Relaxed structures from a DFT study of these cases:
- a Si dangling bond (backed by three Si) with N in place of the Si near the interface of SiO2 on Si0.75Ge0.25(001) strained to Si
- a Si dangling bond (backed by three Si) near the interface of SiO2 on Si0.75Ge0.25(001) strained to Si

They can include metastable forms and reference structures, such as a clean host or a free molecule. Learned potentials proposed many of the starting structures, and made any amorphous part.

A periodic cell (Ge20H5NO69Si112, charge +1, net moment 1 μB), relaxed in r2SCAN:
207
Lattice="10.8886 0 0 0 10.8886 0 0.5327 0.1803 30.2467" pbc="T T T"
O 0.174 0.023 0.017
O 2.924 8.154 0.175
O 8.296 2.801 0.28
Si 1.215 1.168 0.599
Si 4.397 4.119 0.612
Si 1.712 7.096 0.568
Si 4.109 9.239 0.588
Si 7.265 1.598 0.753
Si 9.371 3.947 0.803
Si 8.91 8.861 0.88
N 7.644 7.543 1.235
Si 5.984 8.14 1.833
Si 2.873 5.442 1.856
Si 8.27 5.9 1.871
Si 0.085 8.162 1.939
Si 2.875 10.889 1.892
Si 5.686 2.798 2.041
Si 0.079 2.685 2.062
Si 8.29 10.842 2.087
Si 4.372 6.813 3.152
Si 4.212 1.412 3.275
Si 1.54 4.082 3.28
Si 7.023 4.291 3.273
Si 1.486 9.561 3.267
Si 9.678 1.313 3.419
Si 9.749 6.824 3.415
Si 6.89 9.589 3.443
Si 2.952 8.196 4.556
Si 2.897 2.768 4.686
Si 8.35 2.828 4.658
Ge 0.185 5.393 4.748
Ge 5.57 5.473 4.732
Si 8.349 8.226 4.734
Ge 5.496 0.055 4.768
Ge 0.163 10.851 4.785
Ge 1.544 1.408 6.122
Ge 6.97 1.464 6.083
Si 4.221 4.095 6.118
Si 9.683 4.064 6.142
Ge 1.605 6.854 6.054
Ge 6.979 6.861 6.132
Si 4.17 9.517 6.108
Si 9.663 9.525 6.172
Si 8.319 0.048 7.505
Si 0.145 2.735 7.537
Si 5.588 2.778 7.514
Si 8.337 5.442 7.503
Si 2.902 5.466 7.514
Si 0.179 8.174 7.491
Si 5.565 8.215 7.508
Si 2.867 10.886 7.516
Si 4.221 1.4 8.835
Si 9.696 6.813 8.84
Si 9.658 1.391 8.9
Si 1.538 4.09 8.859
Si 6.978 4.1 8.877
Si 4.231 6.848 8.888
Si 1.51 9.528 8.873
Si 6.943 9.569 8.852
Si 2.909 2.756 10.248
Si 8.326 8.185 10.187
Si 8.321 2.764 10.29
Ge 11.033 5.424 10.258
Ge 5.598 5.455 10.279
Si 2.877 8.213 10.274
Ge 5.552 10.93 10.256
Ge 11.015 10.872 10.284
Si 9.616 9.486 11.631
Ge 1.557 1.388 11.658
Ge 6.911 1.432 11.696
Si 4.241 4.084 11.678
Si 9.68 4.085 11.69
Ge 1.537 6.806 11.668
Ge 7.004 6.853 11.673
Si 4.193 9.585 11.669
Si 11.061 2.732 13.043
Si 10.954 8.118 13.009
Si 5.58 8.249 12.995
Si 8.244 10.833 12.985
Si 2.933 5.442 13.069
Si 8.355 5.45 13.091
Si 2.878 10.921 13.128
Si 5.553 2.798 13.162
Si 9.625 1.304 14.245
Si 1.44 9.448 14.311
Si 1.574 4.067 14.407
Si 4.286 6.9 14.371
Si 6.9 9.537 14.429
Si 6.994 4.153 14.5
Si 9.663 6.813 14.501
Si 4.198 1.433 14.559
Si 10.909 10.761 15.592
Si 8.391 2.664 15.704
Si 2.819 8.172 15.706
Ge 11.107 5.42 15.82
Ge 5.783 5.753 15.85
Si 8.28 8.222 15.818
Ge 5.595 10.927 15.904
Si 3.034 2.981 15.958
O 1.075 0.902 16.308
Si 10.091 3.629 16.99
Si 4.218 4.613 17.091
Si 1.822 6.591 17.136
Si 3.974 9.626 17.098
Si 9.43 9.762 17.105
Si 7.31 1.174 17.156
Si 0.816 2.008 17.468
O 2.324 2.631 17.453
Ge 6.948 7.183 17.52
O 8.383 10.918 17.646
O 3.039 5.622 17.651
H 3.04 10.559 17.788
H 9.656 4.015 18.342
O 5.029 3.991 18.353
O 10.005 8.978 18.424
O 6.804 2.017 18.454
O 1.105 7.223 18.45
Si 5.35 8.58 18.629
O 11.205 1.209 18.782
Si 6.327 3.415 19.12
O 7.562 4.474 19.14
O 9.592 6.438 19.219
Si 10.638 7.69 19.194
Si 8.017 6.023 19.407
O 5.955 9.872 19.461
O 4.753 7.556 19.769
Si 10.918 1.262 20.376
O 5.849 3.133 20.62
O 9.327 1.217 20.739
O 11.047 8.168 20.683
O 0.672 2.644 20.879
O 4.628 0.819 20.973
O 7.735 6.288 20.994
Si 5.634 10.446 20.953
O 0.688 10.806 21.015
O 3.254 3.021 21.225
Si 4.558 7.703 21.381
Si 4.699 2.366 21.457
Si 10.909 9.465 21.645
O 7.02 10.956 21.583
O 1.58 5.007 21.656
O 3.033 7.304 21.735
Si 1.777 3.385 21.79
O 4.928 9.236 21.778
Si 8.581 0.29 21.857
O 9.321 9.737 21.854
O 5.518 6.709 22.207
Si 6.992 6.099 22.432
Si 2.326 6.114 22.574
O 6.918 4.552 22.919
O 5.177 2.508 22.998
O 0.717 9.184 23.066
O 8.741 0.981 23.303
O 1.52 2.834 23.283
O 3.474 5.29 23.368
O 7.712 6.944 23.61
O 1.352 6.735 23.697
Si 6.147 3.475 23.867
H 1.938 3.265 24.037
Si 0.637 8.077 24.238
O 10.009 7.7 24.565
Si 8.065 1.193 24.749
O 7.16 2.536 24.705
O 5.25 4.291 24.945
Si 3.861 5.106 24.915
Si 8.559 7.172 24.967
O 7.172 10.761 25.12
O 2.626 4.214 25.514
O 4.021 6.535 25.644
O 1.325 8.647 25.57
O 9.272 1.423 25.808
O 8.672 5.752 25.767
O 7.902 8.315 25.92
O 5.388 8.842 26.014
Si 6.861 9.537 26.148
H 2.656 10.642 26.384
O 0.729 2.606 26.554
Si 4.509 7.655 26.713
Si 2.033 9.389 26.819
Si 2.023 3.53 26.855
Si 10.098 2.161 26.979
Si 8.989 5.171 27.248
O 9.328 3.571 27.313
O 3.196 8.363 27.359
O 3.209 2.632 27.475
O 6.978 10.213 27.627
O 5.402 4.177 27.692
O 10.266 6.024 27.822
O 5.414 6.861 27.818
O 1.7 4.739 27.87
O 5.424 1.487 27.996
O 0.922 9.747 27.965
O 10.219 1.034 28.174
Si 4.611 2.861 28.23
O 7.683 5.461 28.164
Si 6.085 5.493 28.376
Si 6.209 0.255 28.697
Si 0.627 5.555 28.746
Si 10.807 10.586 28.929
O 1.438 6.753 29.477
O 9.682 9.541 29.546
O 5.159 10.191 29.489
O 7.27 0.952 29.699
H 2.246 2.07 29.666
O 4.332 3.181 29.807
O 10.882 4.534 29.819
O 5.808 5.389 29.982

A periodic cell (Ge20H5NO69Si112, charge -1, net moment 1 μB), relaxed in r2SCAN:
207
Lattice="10.8886 0 0 0 10.8886 0 0.5327 0.1803 30.2467" pbc="T T T"
O 2.914 8.163 0.168
O 8.302 2.794 0.273
Si 1.238 1.184 0.646
Si 4.407 4.132 0.647
Si 1.708 7.108 0.597
Si 4.107 9.231 0.627
Si 7.27 1.601 0.777
Si 9.347 3.951 0.857
Si 8.918 8.891 0.871
N 7.654 7.593 1.184
Si 8.227 5.896 1.821
Si 5.984 8.144 1.802
Si 2.874 5.457 1.867
Si 0.072 8.17 1.942
Si 2.882 10.881 1.92
Si 0.072 2.685 2.079
Si 5.703 2.804 2.055
Si 8.298 10.848 2.093
Si 4.382 6.846 3.149
Si 4.222 1.417 3.29
Si 1.539 4.086 3.289
Si 7.081 4.278 3.271
Si 1.488 9.546 3.286
Si 9.672 1.317 3.443
Si 9.717 6.801 3.383
Si 6.877 9.584 3.429
Si 2.952 8.181 4.562
Si 2.899 2.772 4.685
Si 8.338 2.813 4.68
Ge 0.164 5.399 4.735
Ge 5.58 5.458 4.694
Si 8.343 8.222 4.704
Ge 5.504 0.047 4.77
Ge 0.161 10.844 4.786
Ge 1.545 1.406 6.122
Ge 6.974 1.448 6.11
Si 4.229 4.099 6.114
Si 9.679 4.059 6.146
Ge 1.591 6.851 6.062
Ge 6.976 6.855 6.115
Si 4.166 9.511 6.11
Si 9.653 9.509 6.165
Si 0.143 2.73 7.528
Si 5.582 2.772 7.506
Si 8.33 5.441 7.491
Si 2.897 5.458 7.498
Si 0.16 8.166 7.483
Si 5.566 8.205 7.493
Si 2.864 10.881 7.508
Si 8.315 10.909 7.505
Si 4.215 1.396 8.834
Si 9.681 6.809 8.842
Si 9.654 1.381 8.893
Si 1.537 4.082 8.855
Si 6.973 4.097 8.871
Si 4.226 6.842 8.878
Si 1.5 9.522 8.864
Si 6.942 9.548 8.857
Si 2.903 2.749 10.238
Ge 11.025 5.415 10.24
Si 8.317 8.173 10.19
Ge 5.547 10.919 10.24
Si 8.317 2.757 10.27
Ge 5.591 5.449 10.265
Si 2.87 8.208 10.252
Ge 11.009 10.865 10.272
Si 9.61 9.479 11.628
Ge 1.551 1.382 11.654
Ge 6.908 1.423 11.684
Si 4.234 4.077 11.671
Si 9.674 4.077 11.68
Ge 1.53 6.801 11.655
Ge 6.994 6.843 11.676
Si 4.184 9.578 11.66
Si 11.053 2.727 13.027
Si 10.95 8.11 12.994
Si 5.568 8.243 12.98
Si 8.239 10.829 12.974
Si 5.546 2.788 13.144
Si 2.925 5.437 13.053
Si 8.348 5.439 13.077
Si 2.872 10.912 13.114
Si 9.621 1.298 14.239
Si 1.431 9.442 14.303
Si 1.566 4.063 14.395
Si 4.276 6.896 14.361
Si 6.889 9.532 14.417
Si 4.191 1.427 14.548
Si 6.987 4.142 14.487
Si 9.655 6.806 14.487
Si 10.901 10.754 15.579
Si 8.38 2.656 15.692
Si 2.81 8.166 15.698
Ge 11.1 5.416 15.806
Ge 5.773 5.742 15.833
Si 8.27 8.215 15.801
Si 3.026 2.976 15.94
Ge 5.587 10.922 15.894
O 1.068 0.875 16.328
Si 10.081 3.624 16.973
Si 7.304 1.167 17.144
Si 4.209 4.607 17.074
Si 1.815 6.581 17.122
Si 3.967 9.619 17.092
Si 9.417 9.755 17.084
O 2.316 2.629 17.444
Si 0.808 2.01 17.454
Ge 6.937 7.178 17.507
O 3.033 5.614 17.649
O 8.376 10.911 17.646
H 3.041 10.546 17.801
O 5.02 3.984 18.345
H 9.653 4.002 18.332
O 1.1 7.211 18.448
O 9.998 8.973 18.412
O 6.803 2.01 18.453
Si 5.345 8.573 18.617
O 11.203 1.235 18.791
Si 6.319 3.41 19.106
O 7.552 4.472 19.147
O 9.584 6.434 19.221
Si 10.631 7.686 19.177
Si 8.004 6.027 19.395
O 5.951 9.862 19.465
O 4.752 7.554 19.775
Si 10.912 1.269 20.377
O 5.839 3.129 20.61
O 9.322 1.221 20.747
O 11.04 8.168 20.668
O 0.664 2.641 20.912
O 4.626 0.813 20.98
O 7.73 6.292 20.991
Si 5.633 10.439 20.95
O 0.681 10.808 21.008
O 3.248 3.01 21.238
Si 4.559 7.7 21.382
Si 4.7 2.362 21.456
Si 10.905 9.462 21.631
O 7.017 10.954 21.584
O 1.581 5.006 21.663
O 3.034 7.302 21.743
Si 1.776 3.384 21.809
O 4.928 9.232 21.784
O 9.318 9.736 21.849
Si 8.577 0.288 21.86
O 5.516 6.707 22.213
Si 6.996 6.103 22.431
Si 2.323 6.114 22.582
O 6.923 4.553 22.913
O 5.184 2.508 22.994
O 0.722 9.185 23.049
O 8.738 0.973 23.307
O 1.528 2.846 23.308
O 3.465 5.288 23.377
O 7.713 6.945 23.613
O 1.338 6.738 23.691
Si 6.151 3.479 23.865
H 1.933 3.287 24.065
Si 0.635 8.089 24.233
O 10.001 7.73 24.55
O 7.166 2.54 24.698
Si 8.071 1.197 24.76
O 5.253 4.298 24.935
Si 3.862 5.111 24.927
Si 8.56 7.186 24.974
O 7.174 10.77 25.134
O 2.631 4.226 25.534
O 4.027 6.55 25.63
O 1.333 8.661 25.552
O 9.285 1.438 25.8
O 8.693 5.77 25.768
O 7.901 8.329 25.92
O 5.39 8.847 26.008
Si 6.857 9.549 26.171
H 2.686 10.639 26.344
O 0.734 2.623 26.539
Si 4.512 7.662 26.714
Si 2.043 9.405 26.808
Si 2.023 3.543 26.882
Si 10.107 2.178 26.982
O 9.328 3.584 27.294
Si 8.995 5.185 27.259
O 3.194 8.368 27.343
O 3.208 2.642 27.489
O 6.961 10.219 27.643
O 5.394 4.178 27.685
O 10.268 6.032 27.836
O 5.414 6.86 27.805
O 1.68 4.745 27.888
O 0.934 9.79 27.93
O 5.416 1.486 28.002
O 7.671 5.468 28.141
O 10.233 1.058 28.165
Si 4.612 2.864 28.256
Si 6.077 5.49 28.384
Si 6.196 0.259 28.734
Si 0.614 5.558 28.792
Si 10.832 10.614 28.933
O 1.44 6.759 29.489
O 9.71 9.577 29.525
O 5.142 10.199 29.511
O 7.268 0.964 29.705
H 2.281 2.108 29.73
O 4.349 3.193 29.822
O 10.859 4.539 29.847
O 5.801 5.395 29.977
O 0.754 0.229 30.24

A periodic cell (Ge20H5NO69Si112), relaxed in HSE06:
207
Lattice="10.8886 0 0 0 10.8886 0 0.5327 0.1803 30.2467" pbc="T T T"
O 0.199 0.038 -0.002
O 2.934 8.148 0.206
O 8.297 2.806 0.315
Si 1.226 1.167 0.632
Si 4.404 4.123 0.641
Si 1.722 7.089 0.603
Si 4.117 9.231 0.63
Si 7.265 1.6 0.782
Si 9.372 3.947 0.842
Si 8.924 8.865 0.908
N 7.654 7.546 1.259
Si 2.884 5.445 1.876
Si 8.277 5.907 1.9
Si 5.998 8.138 1.863
Si 2.876 10.879 1.923
Si 0.091 8.155 1.952
Si 0.081 2.679 2.089
Si 5.691 2.798 2.055
Si 8.288 10.84 2.095
Si 4.381 6.814 3.178
Si 4.214 1.413 3.295
Si 1.548 4.079 3.298
Si 7.029 4.291 3.294
Si 1.487 9.552 3.291
Si 9.676 1.306 3.438
Si 9.757 6.827 3.438
Si 6.897 9.59 3.464
Si 2.956 8.194 4.562
Si 2.903 2.768 4.696
Si 8.355 2.824 4.66
Ge 5.573 5.467 4.745
Si 8.357 8.231 4.74
Ge 5.495 0.051 4.777
Ge 0.188 5.386 4.757
Ge 0.165 10.848 4.796
Ge 1.548 1.409 6.133
Ge 6.973 1.465 6.091
Si 4.22 4.092 6.136
Ge 1.609 6.853 6.064
Ge 6.985 6.864 6.14
Si 4.167 9.513 6.12
Si 9.683 4.057 6.152
Si 9.664 9.523 6.188
Si 8.32 0.048 7.502
Si 0.145 2.733 7.536
Si 5.59 2.774 7.512
Si 8.339 5.44 7.499
Si 2.902 5.465 7.513
Si 0.179 8.173 7.486
Si 5.567 8.214 7.505
Si 2.868 10.884 7.516
Si 4.223 1.397 8.835
Si 9.697 6.811 8.837
Si 9.657 1.391 8.901
Si 1.537 4.089 8.859
Si 6.98 4.098 8.875
Si 4.23 6.849 8.888
Si 1.509 9.526 8.872
Si 6.944 9.569 8.851
Si 2.91 2.756 10.23
Ge 11.031 5.423 10.245
Si 8.328 8.185 10.169
Ge 5.552 10.928 10.245
Si 8.321 2.763 10.276
Ge 5.598 5.452 10.263
Si 2.876 8.213 10.259
Ge 11.013 10.869 10.27
Ge 1.558 1.387 11.644
Si 9.614 9.483 11.62
Ge 6.912 1.43 11.69
Si 4.238 4.081 11.664
Si 9.677 4.084 11.678
Ge 1.535 6.808 11.66
Ge 7.003 6.854 11.658
Si 4.188 9.584 11.659
Si 11.058 2.732 13.014
Si 2.934 5.44 13.046
Si 10.951 8.121 12.992
Si 5.574 8.248 12.968
Si 8.246 10.828 12.967
Si 5.546 2.797 13.14
Si 8.352 5.45 13.066
Si 2.877 10.919 13.108
Si 9.632 1.301 14.222
Si 4.284 6.9 14.349
Si 1.437 9.452 14.298
Si 1.57 4.065 14.378
Si 6.892 9.533 14.405
Si 4.191 1.432 14.541
Si 6.989 4.152 14.472
Si 9.654 6.815 14.476
Si 10.902 10.76 15.571
Si 8.385 2.661 15.659
Si 2.819 8.169 15.682
Ge 11.103 5.42 15.778
Ge 5.778 5.75 15.823
Si 8.261 8.213 15.791
Si 3.018 2.979 15.928
Ge 5.59 10.923 15.877
O 1.056 0.872 16.339
Si 10.079 3.631 16.941
Si 7.308 1.176 17.117
Si 4.207 4.61 17.057
Si 1.815 6.584 17.101
Si 3.975 9.619 17.08
Si 9.41 9.755 17.061
O 2.307 2.636 17.422
Si 0.801 2.02 17.451
Ge 6.936 7.178 17.506
O 3.031 5.618 17.621
O 8.378 10.919 17.61
H 3.043 10.549 17.771
O 5.026 3.992 18.319
H 9.627 4.029 18.285
O 6.807 2.03 18.413
O 1.089 7.214 18.414
O 9.992 8.967 18.376
Si 5.341 8.578 18.619
O 11.194 1.275 18.798
Si 6.317 3.414 19.088
O 7.548 4.475 19.144
O 9.584 6.443 19.213
Si 10.63 7.692 19.154
Si 8.011 6.023 19.397
O 5.94 9.866 19.462
O 4.75 7.56 19.772
Si 10.908 1.287 20.384
O 5.824 3.117 20.582
O 11.049 8.19 20.634
O 9.321 1.231 20.759
O 0.654 2.654 20.929
O 4.624 0.807 20.983
O 7.745 6.285 20.99
Si 5.632 10.438 20.95
O 0.68 10.821 20.997
O 3.241 3.003 21.236
Si 4.693 2.358 21.443
Si 4.569 7.7 21.381
Si 10.907 9.471 21.609
O 7.02 10.947 21.575
O 1.589 5.005 21.687
O 3.049 7.294 21.746
Si 1.777 3.383 21.818
O 4.933 9.231 21.783
O 9.321 9.735 21.826
Si 8.578 0.282 21.855
O 5.537 6.716 22.206
Si 7.009 6.101 22.428
Si 2.333 6.119 22.592
O 6.921 4.555 22.912
O 5.186 2.515 22.976
O 0.713 9.185 23.028
O 8.735 0.941 23.314
O 1.535 2.837 23.313
O 3.472 5.298 23.393
O 7.733 6.931 23.614
O 1.355 6.756 23.699
Si 6.151 3.474 23.851
H 1.948 3.271 24.065
Si 0.639 8.104 24.222
O 10.014 7.732 24.561
O 7.164 2.53 24.679
Si 8.064 1.188 24.755
O 5.255 4.279 24.935
Si 3.87 5.097 24.933
Si 8.573 7.186 24.971
O 7.164 10.77 25.149
O 2.641 4.206 25.536
O 1.331 8.7 25.537
O 4.04 6.525 25.655
O 9.27 1.438 25.804
O 8.71 5.778 25.782
O 7.902 8.329 25.913
O 5.393 8.832 26.036
Si 6.858 9.542 26.172
H 2.676 10.653 26.406
O 0.733 2.602 26.554
Si 4.508 7.648 26.726
Si 2.032 9.401 26.814
Si 2.018 3.529 26.874
Si 10.102 2.162 26.981
O 9.341 3.579 27.306
Si 8.997 5.177 27.262
O 3.181 8.355 27.338
O 3.196 2.636 27.509
O 6.962 10.216 27.648
O 5.391 4.166 27.704
O 5.399 6.848 27.832
O 1.669 4.739 27.871
O 10.255 6.026 27.871
O 0.914 9.752 27.949
O 5.401 1.478 28.028
O 7.667 5.451 28.141
O 10.22 1.028 28.162
Si 4.601 2.857 28.263
Si 6.075 5.479 28.387
Si 6.204 0.258 28.733
Si 0.622 5.55 28.784
Si 10.814 10.587 28.935
O 1.455 6.732 29.507
O 5.174 10.188 29.533
O 9.702 9.546 29.566
O 7.268 0.972 29.71
H 2.282 2.086 29.724
O 4.332 3.191 29.829
O 10.884 4.529 29.852
O 5.815 5.378 29.988

A periodic cell (Ge20H5NO69Si112, charge -2), relaxed in HSE06:
207
Lattice="10.8886 0 0 0 10.8886 0 0.5327 0.1803 30.2467" pbc="T T T"
O 2.85 8.194 0.197
O 8.335 2.694 0.278
Si 1.66 7.125 0.634
Si 4.029 9.287 0.623
Si 1.307 1.204 0.727
Si 4.424 4.18 0.68
Si 8.821 9.104 0.748
Si 7.245 1.588 0.829
N 7.401 8.214 0.765
Si 9.361 3.827 0.94
Si 5.992 8.361 1.678
Si 2.873 5.487 1.894
Si 8.063 5.511 1.903
Si 10.821 8.16 1.879
Si 2.841 10.838 2.004
Si 0.097 2.628 2.139
Si 5.674 2.787 2.09
Si 8.324 0.035 2.168
Si 4.46 6.857 3.096
Si 4.201 1.388 3.322
Si 1.536 4.091 3.304
Si 9.571 6.713 3.269
Si 1.421 9.444 3.287
Si 7.089 4.065 3.44
Si 6.888 9.606 3.446
Si 9.696 1.31 3.535
Si 2.958 8.123 4.538
Si 2.885 2.763 4.702
Ge 0.102 5.42 4.688
Ge 5.579 5.416 4.684
Si 8.311 8.168 4.672
Ge 5.501 0.031 4.804
Si 8.343 2.693 4.839
Ge 0.164 10.771 4.816
Ge 1.578 6.805 6.043
Ge 1.537 1.372 6.129
Si 4.224 4.079 6.127
Ge 6.958 6.82 6.114
Si 4.141 9.476 6.102
Ge 6.956 1.36 6.212
Si 9.687 4.056 6.169
Si 9.629 9.438 6.161
Si 0.139 2.706 7.536
Si 5.571 2.753 7.532
Si 2.879 5.424 7.502
Si 8.322 5.424 7.502
Si 0.161 8.125 7.477
Si 5.545 8.172 7.488
Si 8.313 10.822 7.548
Si 2.861 10.853 7.513
Si 4.206 1.367 8.843
Si 9.681 6.782 8.847
Si 9.645 1.347 8.892
Si 1.534 4.046 8.866
Si 6.969 4.077 8.88
Si 4.206 6.813 8.875
Si 1.489 9.494 8.858
Si 6.924 9.488 8.881
Si 2.9 2.719 10.245
Ge 11.019 5.384 10.242
Si 8.313 8.132 10.201
Si 2.859 8.184 10.248
Ge 5.541 10.89 10.244
Si 8.31 2.728 10.268
Ge 5.581 5.428 10.264
Ge 11.004 10.839 10.269
Si 9.602 9.456 11.623
Ge 1.545 1.352 11.654
Ge 6.902 1.399 11.686
Si 9.665 4.048 11.676
Si 4.229 4.053 11.669
Ge 1.522 6.777 11.654
Ge 6.986 6.812 11.681
Si 4.171 9.553 11.657
Si 11.047 2.704 13.018
Si 2.923 5.415 13.045
Si 10.942 8.094 12.99
Si 5.559 8.223 12.973
Si 8.237 10.804 12.971
Si 5.539 2.768 13.141
Si 8.341 5.409 13.074
Si 2.866 10.886 13.113
Si 9.622 1.277 14.228
Si 1.424 9.423 14.303
Si 1.559 4.043 14.378
Si 4.269 6.877 14.351
Si 6.878 9.512 14.406
Si 4.183 1.407 14.54
Si 6.979 4.12 14.48
Si 9.642 6.789 14.473
Si 10.894 10.738 15.572
Si 8.376 2.634 15.667
Si 2.808 8.145 15.688
Ge 11.095 5.402 15.779
Ge 5.77 5.73 15.823
Si 8.251 8.192 15.786
Si 3.015 2.96 15.92
Ge 5.582 10.906 15.884
O 1.048 0.839 16.358
Si 10.071 3.613 16.939
Si 7.303 1.154 17.125
Si 4.202 4.589 17.054
Si 1.811 6.558 17.103
Si 3.964 9.599 17.081
Si 9.399 9.734 17.054
Si 0.797 2.01 17.443
O 2.305 2.618 17.42
Ge 6.925 7.167 17.504
O 3.024 5.59 17.632
O 8.369 10.893 17.624
H 3.035 10.523 17.786
O 5.021 3.968 18.321
H 9.629 3.998 18.292
O 6.814 2.015 18.427
O 1.089 7.19 18.422
O 9.989 8.947 18.372
Si 5.333 8.566 18.619
O 11.195 1.292 18.807
Si 6.316 3.403 19.089
Si 10.625 7.674 19.148
O 7.541 4.472 19.155
O 9.58 6.424 19.21
Si 8.001 6.024 19.394
O 5.926 9.86 19.465
O 4.745 7.554 19.78
Si 10.912 1.285 20.388
O 5.827 3.111 20.585
O 11.039 8.177 20.628
O 9.325 1.226 20.757
O 4.633 0.805 21.008
O 0.662 2.636 20.965
O 7.743 6.309 20.986
Si 5.632 10.429 20.955
O 0.685 10.809 20.975
O 3.249 2.992 21.251
Si 4.565 7.695 21.388
Si 4.706 2.358 21.46
Si 10.915 9.464 21.597
O 7.029 10.928 21.567
O 1.596 4.994 21.685
Si 1.789 3.377 21.842
O 3.046 7.288 21.751
O 4.928 9.227 21.788
O 9.333 9.736 21.832
Si 8.583 0.28 21.858
O 5.537 6.716 22.211
Si 7.021 6.125 22.433
Si 2.33 6.112 22.599
O 6.949 4.571 22.893
O 5.207 2.533 22.985
O 0.75 9.186 22.999
O 8.731 0.957 23.303
O 1.561 2.847 23.342
O 3.465 5.296 23.401
O 7.733 6.964 23.614
O 1.324 6.746 23.678
Si 6.177 3.505 23.851
H 1.949 3.293 24.101
Si 0.647 8.116 24.205
O 10.007 7.796 24.52
O 7.196 2.569 24.669
Si 8.09 1.223 24.761
O 5.288 4.328 24.916
Si 3.898 5.139 24.945
Si 8.579 7.242 24.975
O 7.186 10.822 25.17
O 1.366 8.701 25.498
O 2.689 4.268 25.587
O 4.074 6.591 25.601
O 9.322 1.487 25.762
O 8.739 5.846 25.782
O 7.92 8.392 25.906
O 5.413 8.876 25.984
Si 6.863 9.592 26.195
H 2.767 10.661 26.228
O 0.767 2.683 26.445
Si 4.535 7.699 26.699
Si 2.09 9.463 26.737
Si 10.151 2.252 26.924
Si 2.036 3.574 26.909
O 9.357 3.64 27.236
Si 8.996 5.231 27.272
O 3.209 8.409 27.295
O 3.192 2.663 27.552
O 5.343 4.229 27.678
O 6.914 10.24 27.67
O 5.416 6.898 27.793
O 0.984 9.902 27.825
O 1.613 4.731 27.922
O 10.243 6.052 27.91
O 5.443 1.539 28.008
O 10.32 1.177 28.118
O 7.637 5.46 28.099
Si 4.619 2.898 28.284
Si 6.055 5.522 28.387
Si 6.151 0.279 28.77
Si 0.578 5.548 28.865
Si 10.933 10.739 28.867
O 9.785 9.772 29.448
O 1.45 6.736 29.511
O 5.017 10.271 29.492
O 7.207 0.931 29.782
O 4.417 3.216 29.851
O 10.835 4.556 29.941
H 2.437 2.251 29.954
O 5.77 5.438 29.968
O 0.92 0.314 30.129
